formula  space group  case  theory  result
Sr2Pd6SnB  R-3m  119Sn Mössbauer spectrum  r2SCAN  isomer shift at Sn nuclei (CaSnO3 or SnO2 standard) 1.64 mm/s; nuclear quadrupole splitting of Sn 1.89 mm/s; main component Vzz of the EFG tensor at Sn -22.8 ×10²¹ V/m²; (Vxx − Vyy)/Vzz at the Sn site 0.00
Nb4Sn2C  Pbam  119Sn Mössbauer spectrum  r2SCAN  isomer shift at Sn nuclei (CaSnO3 or SnO2 standard) 1.70 mm/s; nuclear quadrupole splitting of Sn 1.30 mm/s; main component Vzz of the EFG tensor at Sn -15.4 ×10²¹ V/m²; (Vxx − Vyy)/Vzz at the Sn site 0.27
ZnSnF4  P-1  119Sn nuclear gamma resonance (NGR) spectrum  r2SCAN  isomer shift at Sn nuclei (CaSnO3 or SnO2 standard) 3.83 mm/s; nuclear quadrupole splitting of Sn 1.61 mm/s; main component Vzz of the EFG tensor at Sn -19.2 ×10²¹ V/m²; (Vxx − Vyy)/Vzz at the Sn site 0.27
In2SnAs3  Imm2  119Sn nuclear gamma resonance (NGR) spectrum  r²SCAN+rVV10  isomer shift at Sn nuclei (CaSnO3 or SnO2 standard) 2.23 mm/s; nuclear quadrupole splitting of Sn 0.42 mm/s; main component Vzz of the EFG tensor at Sn -5.04 ×10²¹ V/m²; (Vxx − Vyy)/Vzz at the Sn site 0.02
YGaSn  P3m1  119Sn nuclear gamma resonance (NGR) spectrum  r2SCAN  isomer shift at Sn nuclei (CaSnO3 or SnO2 standard) 1.80 mm/s; nuclear quadrupole splitting of Sn 0.24 mm/s; main component Vzz of the EFG tensor at Sn -2.85 ×10²¹ V/m²; (Vxx − Vyy)/Vzz at the Sn site 0.00
Pd8SnGe2  C2/m  119Sn Mössbauer spectrum  r2SCAN  isomer shift at Sn nuclei (CaSnO3 or SnO2 standard) 1.59 mm/s; nuclear quadrupole splitting of Sn 0.90 mm/s; main component Vzz of the EFG tensor at Sn -10.6 ×10²¹ V/m²; (Vxx − Vyy)/Vzz at the Sn site 0.43
Au4Al2Sn  R-3m  119Sn nuclear gamma resonance (NGR) spectrum  r2SCAN  isomer shift at Sn nuclei (CaSnO3 or SnO2 standard) 2.37 mm/s
Cu2InSn  Amm2  119Sn nuclear gamma resonance (NGR) spectrum  r2SCAN  isomer shift at Sn nuclei (CaSnO3 or SnO2 standard) 2.21 mm/s; nuclear quadrupole splitting of Sn -0.46 mm/s; main component Vzz of the EFG tensor at Sn 5.21 ×10²¹ V/m²; (Vxx − Vyy)/Vzz at the Sn site 0.67
RhCuSn4  I4/mcm  119Sn Mössbauer spectrum  r2SCAN  isomer shift at Sn nuclei (CaSnO3 or SnO2 standard) 2.16 mm/s; nuclear quadrupole splitting of Sn 0.47 mm/s; main component Vzz of the EFG tensor at Sn -5.15 ×10²¹ V/m²; (Vxx − Vyy)/Vzz at the Sn site 0.79
Pd4SnSb12  Im-3  119Sn Mössbauer spectrum  r²SCAN+rVV10  isomer shift at Sn nuclei (CaSnO3 or SnO2 standard) 3.19 mm/s; nuclear quadrupole splitting of Sn 0.00 mm/s
Sn2NbCl8  C2/m  119Sn nuclear gamma resonance (NGR) spectrum  r²SCAN+rVV10  isomer shift at Sn nuclei (CaSnO3 or SnO2 standard) 4.04 mm/s; nuclear quadrupole splitting of Sn 0.69 mm/s; main component Vzz of the EFG tensor at Sn -8.24 ×10²¹ V/m²; (Vxx − Vyy)/Vzz at the Sn site 0.32
IrSnBi  F-43m  119Sn nuclear gamma resonance (NGR) spectrum  r2SCAN  isomer shift at Sn nuclei (CaSnO3 or SnO2 standard) 2.00 mm/s; nuclear quadrupole splitting of Sn 0.00 mm/s